Calculated properties

crystal & symmetry & case & method & remark & principal ¹⁷O hyperfine value (smallest in size) [MHz] & principal ¹⁷O hyperfine value (middle in size) [MHz] & principal ¹⁷O hyperfine value (largest in size) [MHz] & core-polarization part of the isotropic ¹⁷O hyperfine coupling [MHz] \\
\hline
sapphire (Al$_2$O$_3$) & - & missing aluminum atom neighboring germanium incorporated on the aluminum sublattice (v$_{Al}$–Ge$_{Al}$), charge +1, spin 3/2, about C3 symmetry, nucleus: O with 4 Al at 1.86 to 2.04 Å, 2.28 Å from the atom with the most spin, mean of 3 alike & DFT-HSE06 & a state with opposed spins is lower; the ground state is unsure & -2.87 & -2.92 & -28.9 & 7.08 \\
MgO & Fm-3m & vacancy of Mg, charge +1, spin 3/2, about C2v symmetry, nucleus: O with 5 Mg at 2.12 to 2.23 Å, 2.97 Å from the atom with the most spin & DFT-HSE06 & HSE06, which gave the structure, may spread the hole too far & 19.7 & 21.7 & -86.5 & 30.7 \\
monoclinic HfO2 & P21/c & interstitial Hf, charge +1, spin 1/2, about C1 symmetry, nucleus: O with 4 Hf at 2.12 to 2.23 Å, 4.66 Å from the atom with the most spin & DFT-HSE06 & - & -3.61 & -4.16 & -9.64 & 0.96 \\
monoclinic InGaZnO$_4$ & P2/m, monoclinic & missing indium atom neighboring a gallium-on-zinc antisite defect (v$_{In}$–Ga$_{Zn}$), Ga and Zn ordered in rows, charge -1, spin 1/2, on the In site with 6 O at a mean 2.19 Å, about Cs symmetry, nucleus: O with 1 Zn at 2.02 Å and 2 In at 2.22 to 2.23 Å, with the most spin & DFT-HSE06 & - & 81.9 & 82.9 & -317 & 115 \\
rutile GeO$_2$ & P4$_2$/mnm, tetragonal & missing oxygen atom neighboring nitrogen incorporated on the oxygen sublattice (v$_{O}$–N$_{O}$), charge +2, spin 1/2, about C2v symmetry, nucleus: O with 3 Ge at 1.76 to 1.90 Å, 2.99 Å from the atom with the most spin, mean of 2 alike & DFT-HSE06 & - & 0.68 & 1.10 & 1.11 & -0.29 \\
alpha-quartz SiO$_2$ & - & magnesium incorporated on the silicon sublattice neighboring fluorine incorporated on the oxygen sublattice (Mg$_{Si}$–F$_{O}$), charge 0, spin 1/2, about C1 symmetry, nucleus: O with 1 Si at 1.56 Å and 1 Mg at 1.82 Å, 3.16 Å from the atom with the most spin & DFT-HSE06 & HSE06, which gave the structure, may spread the hole too far & 3.83 & 3.99 & -12.9 & 4.59 \\
monoclinic Ga$_2$O$_3$ & - & missing gallium atom neighboring germanium incorporated on the gallium sublattice (v$_{Ga}$–Ge$_{Ga}$), charge 0, spin 1, on the Ga site with 4 O at a mean 1.84 Å and the Ga site with 4 O at a mean 1.84 Å, about C2h symmetry, nucleus: O with 4 Ga at 1.88 to 2.10 Å, 2.74 Å from the atom with the most spin, mean of 4 alike & DFT-HSE06 & - & 0.16 & 0.18 & -6.87 & 1.82 \\
monoclinic ordered Hf$_{0.5}$Zr$_{0.5}$O$_2$ & Pc, monoclinic & nitrogen at an interstitial site (N$_{i}$), polar orthorhombic phase, Hf and Zr in alternate (001) planes, charge +2, spin 1/2, about C1 symmetry, nucleus: O with 1 N at 1.37 Å, 2 Hf at 2.25 to 2.27 Å and 1 Zr at 2.54 Å, 1.37 Å from the atom with the most spin & DFT-HSE06 & - & 0.27 & 3.55 & -58.7 & 14.0 \\